Simulation summary

At the r²SCAN+rVV10 level, tetragonal (P42/nmc) HfO2 with Ca on 3.12% of the cation sites and compensating vacancies on 1.56% of the O sites (clamped to the polar phase's (001) plane at -3% biaxial strain, in its own lowest orientation, one quasi-random Hf31CaO63 cell) shows a V/N_cation of 32.28 Å³ and an average in-plane stress (positive = tensile, negative = compressive) of -10.1 GPa.
According to r²SCAN+rVV10, polar o-ZrO2 with 3.12% of the cations replaced by Mg and 1.56% of the O sites left vacant as compensation (clamped to the polar phase's (001) plane at +1% biaxial strain, in its own lowest orientation, one quasi-random Zr31MgO63 cell) has a V/N_cation of 34.18 Å³ and an average in-plane stress (positive = tensile, negative = compressive) of 2.3 GPa.
At the r²SCAN+rVV10 level, C-doped antipolar orthorhombic Pbca ZrO2 with 3.12% of the cation sites occupied by C (stress-free, one quasi-random Zr31CO64 cell) shows a V/N_cation of 33.72 Å³.
According to r²SCAN+rVV10, polar orthorhombic (Pca21) HfO2 with La on 12.5% of the cation sites and Nb on 12.5% of the cation sites (stress-free, one quasi-random Hf24La4Nb4O64 cell, uniform polarization reversal with oxygen crossing the cation planes, through Pbcm) has a transition-state volume per cation of 33.93 Å³ and a calculated VBM–CBM gap (at the transition state) of 3.34 eV.
According to r²SCAN+rVV10, cubic rocksalt (B1) ZnO with 16.7% magnesium substitution on the cation sublattice (stress-free, one quasi-random Zn40Mg8O48 cell) has a V/N_cation of 19.12 Å³.
According to r²SCAN+rVV10, tellurium-doped Hf0.5Zr0.5O2 in the polar Pca2_1 phase, Te on 12.5% of cation sites (stress-free, one quasi-random Hf14Zr14Te4O64 cell, lowest unconstrained path found for polarization reversal in 32 formula units) has a transition-state volume per cation of 34.26 Å³ and a calculated VBM–CBM gap (at the transition state) of 3.33 eV.
According to r²SCAN+rVV10, GaN in the flat-layer P6_3/mmc-type hexagonal structure (planarity imposed), 50% of cation sites occupied by Sc (stress-free, one quasi-random Ga24Sc24N48 cell) has a V/N_cation of 24.17 Å³ and a lattice parameter ratio c/a of 1.279.
According to r²SCAN+rVV10, Pca2₁ HfO2 ((001) film at +1% biaxial strain) has a V/N_cation of 33.57 Å³, a mean polar shift of the anions from ideal fluorite positions of 0.277 Å and an average in-plane stress (positive = tensile, negative = compressive) of 4.8 GPa.
According to r²SCAN+rVV10, chromium-doped wurtzite AlN (33.3% of cation sites) (stress-free, one quasi-random Al32Cr16N48 cell) has a V/N_cation of 21.34 Å³, a lattice parameter ratio c/a of 1.538, an average internal cell parameter u, in units of c of 0.3931 and an overall spin moment of the cell obtained from a parallel-spin initial guess of 48 μ_B.
According to r²SCAN+rVV10, cation–anion codoped Pca2₁ ZrO2 (Y on 3.12% of cation sites, F on 1.56% of anion sites) (stress-free, one quasi-random Zr31YO63F cell, uniform polarization reversal with the polar and spacer layers swapping roles) has a transition-state volume per cation of 34.22 Å³ and a calculated VBM–CBM gap (at the transition state) of 4.66 eV.
At the r²SCAN+rVV10 level, Zn/Mo co-substituted wurtzite AlN with cation-site fractions of 25% Zn and 8.33% Mo (stress-free, one quasi-random Al32Zn12Mo4N48 cell) shows a V/N_cation of 22.07 Å³, a lattice parameter ratio c/a of 1.601 and an average internal cell parameter u, in units of c of 0.3791.
At the r²SCAN+rVV10 level, cerium-doped HfO2 in the polar Pca2_1 phase, Ce on 6.25% of cation sites ((111) film at -3% biaxial strain, one quasi-random Hf30Ce2O64 cell) shows a V/N_cation of 32.49 Å³, a mean polar shift of the anions from ideal fluorite positions of 0.290 Å and an average in-plane stress (positive = tensile, negative = compressive) of -13.5 GPa.